Simulation summary

Q: What does AM05 give for PbCu2S2 (I4/mmm)?
A: The elastic constant C33 is 116.9 GPa, the elastic constant C44 is 22.49 GPa, the Poisson's ratio (Hill average) is 0.343, the longitudinal speed of sound in a polycrystal is 3.928 km/s, the transverse speed of sound in a polycrystal is 1.920 km/s and the elastic Debye temperature is 247.3 K.

Q: What does DFT-PBEsol give for ordered In0.5Ga0.5P (P-4m2) (on the lattice of InGaAs2)?
A: The elastic constant C33 is 80.15 GPa, the elastic constant C44 is 44.19 GPa, the Poisson's ratio (Hill average) is 0.166, the longitudinal speed of sound in a polycrystal is 4.744 km/s, the transverse speed of sound in a polycrystal is 3.003 km/s and the elastic Debye temperature is 334.8 K.

Task: estimate the GFN1-xTB (tight binding) result for TiMoS4 (P-6m2) (remark: doubtful: it relaxed to a cell whose proportions differ from the given one's by over 8%).
Answer: elastic constant C33 79.85 GPa and elastic constant C44 3.74 GPa

Task: estimate the DFT-PBE result for ordered Si0.5Ge0.5 (P63mc) (started as P63mc).
Answer: elastic constant C33 178.3 GPa and elastic constant C44 43.94 GPa

Q: What does DFT-r2SCAN give for ordered AlAs0.5P0.5 (P3m1)?
A: The elastic constant C33 is 173.2 GPa, the elastic constant C44 is 38.21 GPa, the Poisson's ratio (Hill average) is 0.262, the Vickers hardness (empirical estimate) is 7.069 GPa, the longitudinal speed of sound in a polycrystal is 6.888 km/s and the transverse speed of sound in a polycrystal is 3.912 km/s.

Task: estimate the DFT-PBEsol result for ordered Sc0.5In0.5N (R-3m).
Answer: elastic constant C33 375.4 GPa and elastic constant C44 103.7 GPa

Task: estimate the DFT-PBE result for ordered Mg0.5Zn0.5S (R-3m).
Answer: elastic constant C33 151.6 GPa, elastic constant C44 33.82 GPa, Poisson's ratio (Hill average) 0.293, longitudinal speed of sound in a polycrystal 5.979 km/s, transverse speed of sound in a polycrystal 3.237 km/s and elastic Debye temperature 416.3 K

Task: estimate the DFT-PBE result for wurtzite CdTe.
Answer: elastic constant C33 65.42 GPa, elastic constant C44 11.56 GPa, Poisson's ratio (Hill average) 0.335, longitudinal speed of sound in a polycrystal 3.175 km/s, transverse speed of sound in a polycrystal 1.583 km/s and elastic Debye temperature 159.4 K
Experiment gives CdTe (F-43m) a longitudinal speed of sound of 3.08 km/s. Experiment gives CdTe (zinc blende, F-43m) a Debye temperature of 163 K (from elastic constants). Experiment gives CdTe (zincblende, F-43m) a Poisson's ratio of 0.41 and a transverse speed of sound of 1.7 km/s (300 K).

Task: estimate the optB88-vdW result for ReSSe (P-3m1).
Answer: elastic constant C33 61.13 GPa, elastic constant C44 13.00 GPa and Poisson's ratio (Hill average) 0.317

Q: What does DFT-PBE give for RbLiSO4 (P63)?
A: The elastic constant C33 is 68.16 GPa, the elastic constant C44 is 21.51 GPa, the Poisson's ratio (Hill average) is 0.272, the longitudinal speed of sound in a polycrystal is 4.527 km/s, the transverse speed of sound in a polycrystal is 2.533 km/s and the elastic Debye temperature is 335.3 K.

Task: estimate the optB88-vdW result for moncheite (PtTe2).
Answer: elastic constant C33 39.17 GPa and elastic constant C44 22.00 GPa

Task: estimate the DFT-PBE result for MoTi2N3 (P-3m1).
Answer: elastic constant C33 441.3 GPa, elastic constant C44 189.0 GPa, Poisson's ratio (Hill average) 0.288, longitudinal speed of sound in a polycrystal 8.600 km/s, transverse speed of sound in a polycrystal 4.690 km/s and elastic Debye temperature 728.8 K

Task: estimate the PBE+D3(BJ) result for Ca2H2ClBr (P4mm).
Answer: elastic constant C33 32.43 GPa and elastic constant C44 30.57 GPa

Q: What does DFT-PBEsol give for ordered Al0.5In0.5N (P4/mmm) (on the lattice of ScInN2)?
A: The elastic constant C33 is 173.1 GPa, the elastic constant C44 is 150.3 GPa, the Poisson's ratio (Hill average) is 0.206, the longitudinal speed of sound in a polycrystal is 6.544 km/s, the transverse speed of sound in a polycrystal is 3.982 km/s and the elastic Debye temperature is 571.1 K.

Q: What does DFT-PBE give for TaN (P-6m2) (on the lattice of WN)?
A: The elastic constant C33 is 902.7 GPa and the elastic constant C44 is 272.9 GPa.

Q: What does DFT-PBEsol give for 3R-ScAgO2?
A: The elastic constant C33 is 356.1 GPa, the elastic constant C44 is 12.32 GPa and the Poisson's ratio (Hill average) is 0.368.

Task: estimate the DFT-PBEsol result for YIn5N6 (P-3m1).
Answer: elastic constant C33 327.5 GPa, elastic constant C44 86.58 GPa, Poisson's ratio (Hill average) 0.263, longitudinal speed of sound in a polycrystal 6.178 km/s, transverse speed of sound in a polycrystal 3.502 km/s and elastic Debye temperature 495.0 K

Task: estimate the DFT-PBE result for ilmenite-type MgGeO3 (R-3).
Answer: elastic constant C33 275.8 GPa, elastic constant C44 76.04 GPa, Poisson's ratio (Hill average) 0.263, longitudinal speed of sound in a polycrystal 7.753 km/s, transverse speed of sound in a polycrystal 4.397 km/s and elastic Debye temperature 673.5 K
In the lab, it shows a longitudinal speed of sound of 7.97 km/s (ilmenite structure, polycrystal) and a transverse speed of sound of 4.21 km/s (ilmenite structure, polycrystal).

Q: What does DFT-PBE give for SrPdO2 (P4/mmm) (on the lattice of BaPdO2)?
A: The elastic constant C33 is 86.60 GPa, the elastic constant C44 is 17.10 GPa, the Poisson's ratio (Hill average) is 0.282, the longitudinal speed of sound in a polycrystal is 4.359 km/s, the transverse speed of sound in a polycrystal is 2.402 km/s and the elastic Debye temperature is 311.4 K.

Task: estimate the DFT-PBEsol result for ordered Cs0.5Na0.5H (R-3m).
Answer: elastic constant C33 35.89 GPa and elastic constant C44 12.35 GPa

Task: estimate the PBE+D3(BJ) result for WSSe (P-3m1).
Answer: elastic constant C33 67.74 GPa, elastic constant C44 21.69 GPa and Poisson's ratio (Hill average) 0.198

Task: estimate the DFT-PBE result for Zr2CN (P4/mmm).
Answer: elastic constant C33 505.9 GPa and elastic constant C44 160.2 GPa

Q: What does DFT-r2SCAN give for wurtzite CdO?
A: The elastic constant C33 is 92.76 GPa, the elastic constant C44 is 19.00 GPa, the Poisson's ratio (Hill average) is 0.429, the longitudinal speed of sound in a polycrystal is 4.311 km/s, the transverse speed of sound in a polycrystal is 1.519 km/s and the elastic Debye temperature is 202.1 K.
Experimentally, CdO (NaCl structure, Fm-3m) has a Debye temperature of 255 K (diffraction, divalent-ion scattering factors, X-ray Debye-Waller factors).

Q: What does DFT-PBEsol give for 2H-AlP?
A: The elastic constant C33 is 172.2 GPa and the elastic constant C44 is 36.14 GPa.

Q: What does DFT-PBE give for ordered In0.5Al1.5O3 (R-3)?
A: The elastic constant C33 is 357.1 GPa and the elastic constant C44 is 85.51 GPa.

Task: estimate the optB88-vdW result for HfS2 (P63mc).
Answer: elastic constant C33 40.86 GPa, elastic constant C44 7.25 GPa and Poisson's ratio (Hill average) 0.255

Q: What does DFT-PBEsol give for hexagonal WO3 (P6/mmm)?
A: The elastic constant C33 is 596.3 GPa and the elastic constant C44 is 60.48 GPa.

Task: estimate the DFT (LDA) result for TaC (P-62m) (on the lattice of TaN).
Answer: elastic constant C33 632.9 GPa and elastic constant C44 172.3 GPa

Task: estimate the r2SCAN+D3(BJ) result for Cd2ZnSTe2 (P3m1).
Answer: elastic constant C33 93.89 GPa, elastic constant C44 13.61 GPa, Poisson's ratio (Hill average) 0.367, longitudinal speed of sound in a polycrystal 3.480 km/s, transverse speed of sound in a polycrystal 1.595 km/s and elastic Debye temperature 174.1 K

Task: estimate the DFT-PBEsol result for CSi7 (I-42m).
Answer: elastic constant C33 186.3 GPa, elastic constant C44 90.38 GPa, Poisson's ratio (Hill average) 0.232, Vickers hardness (empirical estimate) 11.23 GPa, longitudinal speed of sound in a polycrystal 9.163 km/s and transverse speed of sound in a polycrystal 5.414 km/s

Task: estimate the optB88-vdW result for Ba2TiO4 (I4/mmm).
Answer: elastic constant C33 160.9 GPa and elastic constant C44 43.59 GPa

Task: estimate the PBE+D3(BJ) result for Mg2SnSiO6 (R3).
Answer: elastic constant C33 259.4 GPa, elastic constant C44 80.51 GPa, Poisson's ratio (Hill average) 0.257, longitudinal speed of sound in a polycrystal 7.794 km/s, transverse speed of sound in a polycrystal 4.460 km/s and elastic Debye temperature 683.4 K